First-principles data

r2SCAN gives a freestanding (0001) thin film (t = 1.28 nm) of tungsten monocarbide (WC) (space group #187) (9 atomic layers thick, W-terminated top and bottom, top side covered with 6.8 ordered N adatoms per nm², current in the [1-100] direction at 300 K) (remark: not checked against measurements) a Sharvin conductance per unit width of 7.36 G₀/nm, a ballistic conductance per unit cross-sectional area of 0.446 ×10¹⁵ S/m², an area-normalized ballistic conductance relative to bulk of 1.69, a relative conductivity σ/σ$_{bulk}$ (constant-τ approximation, same τ for both) of 1.35 and a ballistic conductance normalized to the clean-film value in the same crystallographic direction of 1.13. harmonic transition-state theory on rev-vdW-DF2 gives SiH$_{2}$SiH$_{2}$* decomposition to 2 SiH$_{2}$* over silicon-terminated HfSi(210) (axis convention b < c < a) (remark: this method missed its lab check on barriers) a log10 of the forward rate coefficient in s⁻¹ at 200 °C of 4.1, a log10 of the forward rate coefficient in s⁻¹ at 300 °C of 5.7, a log10 of the forward rate coefficient in s⁻¹ at 400 °C of 6.8 and a base-10 logarithm of the per-site reverse rate constant in s⁻¹ at 300 °C and unit coverages of 7.4. TASK on r2SCAN geometries gives InGaZnO$_{4}$ (R3m) containing 3.1×10²¹ cm⁻³ of Pb_In defects (25% of In sites) (crystalline, separate Ga and Zn layers, periodic dopants (q = 0), undoped r2SCAN cell, w/o SOC) (remark: not checked against measurements; its carriers are neither clearly free nor bound) a calculated Pb s in-gap level position (majority spin, mean) relative to the valence band maximum of 1.79 eV, a calculated majority-spin Pb s in-gap band minimum relative to the VBM of 1.06 eV, a calculated majority-spin Pb s gap-level top, E − E$_{VBM}$ of 2.03 eV, a fractional occupation of the majority-spin Pb s level within the gap of 80 % and a Pb character of the majority-spin Pb s level in the band gap of 37 %. HISS predicts that a Pd$_\text{Ga}$ center in ZB gallium monoarsenide (spin magnetic moments of 3 and 2 μB in charge states 0 and -1, respectively) (remark: the spin is unsure; such values missed their lab check) has a relaxation energy in charge state 0, from the equilibrium geometry of charge state -1 of 0.17 eV, a HR factor, q = 0, starting at the q = -1 geometry of 14, an effective phonon frequency ħΩ for charge state 0 in the 0/-1 configuration coordinate diagram of 12 meV, a relaxation energy in charge state -1, from the equilibrium geometry of charge state 0 of 0.16 eV, a HR factor, q = -1, starting at the q = 0 geometry of 13 and an effective phonon frequency ħΩ for charge state -1 in the 0/-1 configuration coordinate diagram of 12 meV. r2SCAN predicts that an O atom (bonded to 1 In and 2 Ga; to 1 In and 1 Ga without the defect; 3.47 Å from the defect) at interstitial H (charge -1; as H on metal; nearest metals Ga at 1.7 Å, Ga at 1.8 Å, Ga at 2.7 Å, Ga at 3.2 Å and Ga at 3.2 Å) in amorphous In-Ga mixed oxide with a molar In-to-Ga ratio of 1:5 (remark: not checked against measurements; a learned potential made the glass; usually not the lowest form at this charge; without the cell's charged background, about 0.2 eV higher per unit of positive charge; with the core hole its sign may differ) has an initial-state O 1s core-level shift (CLS) from the mean O binding energy in the defect-free film of -0.44 eV and an O 1s binding energy shift in the initial-state approximation, relative to the same atom without the defect of 0.00 eV. r2SCAN predicts that a Nb$_\text{Sc}$ center in cubic scandium sesquioxide (substitutional site 8a, coordination number 6 with O ligands, mean bond length at the site 2.12 Å) has a shortest Nb–O separation, defect charge +2 of 1.99 angstrom, an off-center displacement of Nb (charge state +2) of 0.01 angstrom, a shortest Nb–O separation, defect charge 0 of 2.13 angstrom, an off-center displacement of Nb (charge state 0) of 0.01 angstrom, a shortest Nb–O separation, defect charge -1 of 2.23 angstrom and an off-center displacement of Nb (charge state -1) of 0.01 angstrom. LC-ωPBE-D3(BJ)/SMD//B3LYP-D4 with no outer waters gives the aqueous conversion of [Zn(H2PO4)3(H2O)3]⁻ (octahedral, singlet, ligand bound by 2 phosphoryl O and 1 phosphoryl OH, protonated at coordinated phosphoryl O and phosphoryl O ×5) to [Zn(H2PO4)3(H2O)]⁻ (tetrahedral, singlet, ligand bound by 3 phosphoryl O, protonated at phosphoryl O ×6) (balanced by liquid water; ligand, in any protonation state: phosphate) (remark: not checked against measurements) a standard free energy change ΔG° at 25 °C of -23.3 kJ mol⁻¹. PBEsol predicts that the band of the Si-O stretch of OH bonded to Si (mixed with the motion of the slab's own bonds; the higher in wavenumber of 2 such; 2 modes per cell) at the reacting site after the step O-H* + HfCl4 → O-HfCl3* + HCl on Q³ α-cristobalite SiO$_{2}$(101) surface (4.9 SiOH nm⁻²) (cell area 1.6 nm²) (remark: such values missed their lab check in r2SCAN+rVV10; the product may have lower forms) has an ω$_{harm}$ (intensity-weighted mean) of 970 cm⁻¹. rev-vdW-DF2 gives the Ge adatom defect in free-standing monolayer h-BN (remark: not checked against measurements) a binding energy of the free neutral atom to the sheet (positive if bound) of 0.64 eV. ωB97M-V/SMD//B3LYP-D4 predicts that the aqueous cleavage of the Si-Ge bond of Si(GeH3)(OH)F-GeH3 (a cluster model of SiGe) by F⁻ (3 further explicit waters, etchant at 1 mol/L, associative path) (remark: this method missed its lab check) has an electronic energy of the exit-channel complex relative to the separated-reactant asymptote of -163.2 kJ mol⁻¹. harmonic transition-state theory on r2SCAN+rVV10//rev-vdW-DF2 predicts that the reaction TiCpCl3* → TiCl3* + (Cp)* on Al-terminated γ-TiAl(110) precovered with 5.8 C2H5 per nm² (surface cell area 1.37 nm²) (remark: the same calculation in rev-vdW-DF2 missed its lab check on clean surfaces' barriers; the surface itself rearranges; the energy of spin polarization is rev-vdW-DF2's; the layer rearranges into a higher form than its reference, and a lower one may exist; may include a further rebuilding of the surface; only an estimate, as no saddle converged; the slab's lower magnetic state isn't used; may be too fast, as any rise to the separated fragments isn't counted) has a log10 of the forward rate coefficient in s⁻¹ at 200 °C of -29.7, a log10 of the forward rate coefficient in s⁻¹ at 300 °C of -22.3, a log10 of the forward rate coefficient in s⁻¹ at 400 °C of -17.1 and a log10 of the reactive uptake coefficient at 300 °C, excluding site blocking by the layer of -34.6. optB88-vdW//rev-vdW-DF2 predicts that the reaction Rh(CH2CHCHCH2)(Cp)* → Rh(CH2CHCCH2)(Cp)* + H* on Rh(111) precovered with 5.7 NH per nm² (1.57 nm² cell) (remark: the same calculation in rev-vdW-DF2 missed its lab check on clean surfaces' barriers) has a transition-state energy referenced to the vapour-phase reactant of 0.33 eV and a ΔΔE_TS (covered − clean, each vs. gas phase) of 2.37 eV. PBEsol ΔSCF on HSE06 geometries predicts that a Si atom (bonded to 4 O at 1.61 to 1.64 Å; 4.2 Å from the defect's centre; 2.5 Å into the amorphous SiO2 from the interface at the Si face (0001) of 4H-SiC) at a regular C-C bond with added F (charge +1; 0.2 Å into the 4H-SiC from the interface at the Si face (0001) of 4H-SiC) in a stack of atomistic model 4 of SiO$_{2}$ on the basal planes of 4H-SiC (remark: atoms' shifts narrowly missed their lab check; one small model of the interface; the passivant doesn't stay bonded at the defect; a bond of the stack has broken; the named bond stays whole, and another breaks; the frozen core made Si's shifts 12% too large in test molecules) has a defect-induced shift in the Si 2p binding energy of the same atom of 0.26 eV, an initial-state part of the defect-induced Si 2p BE shift (same atom, with vs. without the defect) of 0.28 eV and a ΔE$_{B}$^final(Si 2p), screening term only, vs. the same atom without the defect of -0.02 eV. RPBE on r2SCAN geometries predicts that an Ge atom occupying an Cu site in amorphous Cu$_{50}$Zr$_{50}$ (average over sites) (remark: not checked against measurements; a learned potential made the glass; some hops end in hardly any well; only 2 sites gave a value; sites were chosen for an easy hop of the host's atom) has an E$_{m}$ into a neighbouring V_Cu of 0.22 eV. PBEsol gives an unsupported nanowire of diameter 1.52 nm with its axis along [2-1-10], made of cobalt metal (Co) (space group #194) (43 atoms per unit cell) (remark: this method missed its lab check on elements' work functions) a work function of 4.79 eV. r2SCAN predicts that a Ga atom (bonded to 4 O; to 5 O without the defect; 3.84 Å from the defect) at an O vacancy (charge 0; the missing O was bonded to 4 Ga; nearest metals Ga at 1.2 Å, Ga at 1.7 Å, Ga at 2.2 Å, Ga at 2.5 Å and Ga at 3.5 Å) in a-Ga$_{2}$O$_{3}$ (remark: such values missed their lab check; a learned potential made the glass) has a ⁷¹Ga quadrupolar coupling constant C_Q of 22.8 MHz and an EFG asymmetry parameter η of 0.56. r2SCAN on HSE06 geometries gives the Ge$_\text{Al}$–v$_\text{N}$ complex in wurtzite aluminium nitride (charge state -3, total spin 1/2, point group approx. Cs) a total spin-up minus spin-down population of the Al atoms of 0.26 electrons, a total spin-up minus spin-down population of the Ge atoms of 0.38 electrons and a total spin-up minus spin-down population of the N atoms of 0.36 electrons. r2SCAN gives a Sb$_\text{In}$ center in zinc blende indium monophosphide (lowest-energy structure taken separately for each charge) an isotropic elastic dipole in charge state 0 (positive for lattice expansion) of 5.3 eV. HISS predicts that the Mg$_\text{Ga}$–Zn$_\text{Ga}$ complex in wurtzite gallium mononitride (space group #186) (spin magnetic moments of 1 and 0 μB in charge states -1 and -2, respectively) (remark: the pair isn't bound at some charges; such values missed their lab check) has an emission FWHM at 0 K for electron capture in charge state -1 of 0.46 eV and a spectral width of the emission at T = 0 K (h⁺ capture, initial q = -2) of 0.37 eV. r2SCAN predicts that nitrogen vacancy (V_N) in the vicinity of the Al$_{2}$SiO$_{5}$/GaN(0001) interface (4.1 Å into the GaN from interface 1, the Ga face, (0001), of GaN against Al2SiO5, total charge +1, reaction: the N vacancy + H2 → 2 H on its cations) (remark: one path at one site in one model; the H2 is bound to the site; the start is hardly a minimum; not checked against measurements) has a reaction energy (negative = exothermic) of -1.78 eV. RPBE on r2SCAN+rVV10 geometries gives a lone tantalum (Ta) atom on free-standing pristine monolayer 1H-MoS$_{2}$, lattice stretched 6% in both in-plane directions (remark: not checked against measurements; the top is a crossing of two electronic states) a through-plane migration barrier across the sheet from the deepest site of 1.51 eV. RPBE+D4 predicts that interstitial O at the coincidence interface of Pnma NiSi(010) with two sheets of graphene (one solute atom per 1.13 nm², matched at 4:21 surface cells, rotated by 12.6°, graphene strained by 2.4% and 1%) (remark: not checked against measurements; an idealized interface, with no sites tried inside the graphene) has a segregation energy from its most stable form, which pushes one Ni off its site into an interstice, in bulk NiSi (negative if bound) (most stable site) of -3.72 eV. harmonic transition-state theory on rev-vdW-DF2 gives the reaction Ta(CH3O)5* + H* → Ta(CH3O)4* + CH3OH* on N-terminated ε-TaN(10-11) (remark: this method missed its lab check on barriers; the saddle is only one stage's, and another may be higher; DFT didn't follow the whole path) a log10 of the forward rate constant in s⁻¹ at 200 °C, per site at unit coverages of -9.9, a log10 of the forward rate constant in s⁻¹ at 300 °C, per site at unit coverages of -5.7, a log10 of the forward rate constant in s⁻¹ at 400 °C, per site at unit coverages of -2.8 and a base-10 logarithm of the per-site reverse rate constant in s⁻¹ at 300 °C and unit coverages of -1.4. harmonic transition-state theory on rev-vdW-DF2 predicts that the reaction SiH$_{2}$I$_{2}$* → SiHI$_{2}$* + H* on Ni-terminated δ-Ni$_{2}$Si(100) (axes b < a < c) precovered with 2.9 PF$_{3}$ per nm² (surface cell area 1.05 nm²) (remark: this method missed its lab check on clean surfaces' barriers; the layer rearranges into a higher form than its reference, and a lower one may exist) has a base-10 logarithm of the per-site reverse rate constant in s⁻¹ at 300 °C and unit coverages of 10.3 and a log10 of the reactive uptake coefficient at 300 °C, excluding site blocking by the layer of 0.0. ωB97M-V//ωB97X-D3(BJ) predicts that the gas-phase protolysis ScCp2Cl + HCOOH → Sc(HCOO)Cp2 + HCl (remark: this method missed its lab check on activation energies) has an activation enthalpy at 298 K relative to the separated reactants on the singlet surface of -29.0 kJ mol⁻¹. r2SCAN on HSE06 geometries gives the C$_\text{Al}$–Mg$_\text{Al}$ complex in corundum (aluminum(III) oxide) (charge +3, spin 3/2, about C1 symmetry, nucleus: Al with 6 O at 1.83 to 2.02 Å, 2.02 Å from the atom with the most spin) (remark: the ground state is unsure) a ²⁷Al quadrupolar coupling constant of 6.44 MHz and an atomic spin population (Voronoi partitioning) of -0.015 electrons. rev-vdW-DF2 predicts that adsorbed CH$_{3}$O on Mo(110) with preadsorbed N(CH$_{3}$)$_{2}$ at 4.5 per nm² (surface cell area 1.12 nm²) (remark: the layer rearranges into a higher form than its reference, and a lower one may exist) has a shortest O–Mo bond length between adsorbate and surface of 2.12 angstrom, an internal C-H bond length of the adsorbate of 1.10 angstrom and an internal C-O bond length of the adsorbate of 1.43 angstrom. ωB97X-D3(BJ) gives the reactant complex of the gas-phase protolysis Ni(Me-amd)2 + N2H4 → Ni(Me-amd)(NH2NH) + HMe-amd (singlet; HMe-amd: N,N'-dimethylacetamidine, Me-amd: N,N'-dimethylacetamidinate) a r_Ni–N (bond cleaved in the reaction) of 1.90 angstrom, a Mayer bond order of the reaction's scissile Ni–N bond of 0.64, a r_H–N (bond cleaved in the reaction) of 1.05 angstrom, a Mayer bond order of the reaction's scissile H–N bond of 0.87, a Ni–N distance (bond formed in the reaction) of 1.93 angstrom and a Mayer bond order of the new Ni–N bond made by the reaction of 0.64. r2SCAN on r2SCAN+rVV10 geometries predicts that hexagonal 2H-MoS$_{2}$ (P63/mmc) with S sites 1.56% occupied by As (5.8×10²⁰ dopants/cm³) (layered bulk, periodic dopants (q = 0), undoped r2SCAN+rVV10 cell, w/o SOC) (remark: not checked against measurements) has a change in VBM energy due to doping, with the host atom cores as reference of 0.056 eV, a Bloch spectral weight of the VB edge of 97 %, an As-projected weight of the valence-band edge of 1.5 %, a doping-induced conduction band edge shift (aligned at the host cores) of 0.014 eV, an unfolded weight at the conduction band edge E$_{c}$ of 98 % and an As character of the CBM of 0.2 %. r2SCAN+rVV10 on r2SCAN geometries predicts that (100) cleavage through a layer of substitutional O on N sites in titanium(III) nitride (TiN) (space group #225) (O coverage 2.79 nm⁻², i.e. 1 per 4 surface primitive cells, neutral supercell, 2.12 Å interplanar spacing at the cut, both fracture faces terminated by Ti and N) (remark: not checked against measurements) has a change in relaxed ideal work of fracture per O atom (energy at the new surface minus that in the bulk, negative if embrittling) of -0.33 eV, a relaxed (W$_{sep}$ − W$_{sep}$,pure)/W$_{sep}$,pure of -4.2 % and a Griffith work of fracture after relaxation (both fracture surfaces together) of 3.43 J/m^2. r2SCAN predicts that dissolved Os in RuAl (space group Pm-3m) (rich limits set by the pure elements or spontaneous vacancies, ignoring other compounds) (remark: this method missed its lab check; this route is in doubt) has an activation energy for Al-vacancy-mediated diffusion at equilibrium under Ru-rich conditions, referenced to the most stable site of 6.19 eV and a Q (V_Al mechanism, equilibrium, Al-rich, from the most stable site) of 10.46 eV. optB88-vdW//rev-vdW-DF2 predicts that the acetylacetonate species Zn(C$_{2}$H$_{5}$)(acac) adsorbed on the (111) face of platinum (acac: acetylacetonate) (remark: the same calculation in rev-vdW-DF2 missed its lab check on binding energies; a bond is so stretched that an adsorbate may be little more than its pieces; a pose with a barely broken bond is lower; some starts fell apart, so it may be short-lived) has a ΔG of adsorption at 200 °C and a pressure of 10 Pa, harmonic adsorbate model of -0.91 eV, a ΔG of adsorption at 300 °C and a pressure of 10 Pa, harmonic adsorbate model of -0.58 eV and a ΔG of adsorption at 400 °C and a pressure of 10 Pa, harmonic adsorbate model of -0.26 eV.